Computed values

Task: estimate the DFT-r2SCAN result for Cd3Hg3Mg2Se2Te6 (space group P1).
Answer: mean Hg–neighbor distance (4 nearest neighbors) 2.805 Å

Q: What does DFT-r2SCAN give for B2Cu2Hg3Se8Zn (space group C2)?
A: The mean Hg–neighbor distance (4 nearest neighbors) is 2.691 Å and the mean Zn–neighbor distance (4 nearest neighbors) is 2.483 Å.

Task: estimate the DFT-r2SCAN result for the cadmium mercury magnesium oxide CdHgMgO3 (space group Cc).
Answer: mean Hg–neighbor distance (4 nearest neighbors) 2.289 Å and mean Cd–neighbor distance (4 nearest neighbors) 2.209 Å

Task: estimate the DFT-PBEsol result for CdHg2Se3TeZn (space group Cm).
Answer: mean Hg–neighbor distance (4 nearest neighbors) 2.699 Å and mean Zn–neighbor distance (4 nearest neighbors) 2.508 Å

Task: estimate the DFT-r2SCAN result for AlBaGeHgZn (space group C2).
Answer: mean Hg–neighbor distance (4 nearest neighbors) 2.702 Å

Q: What does DFT-r2SCAN give for Cd2MgHg3Zn2S8 (space group C2)?
A: The mean Hg–neighbor distance (4 nearest neighbors) is 2.569 Å and the mean Mg–neighbor distance (4 nearest neighbors) is 2.452 Å.

Task: estimate the DFT-r2SCAN result for the cadmium mercury selenide CdHg2Se3 (space group Cmc2_1).
Answer: mean Hg–neighbor distance (4 nearest neighbors) 2.682 Å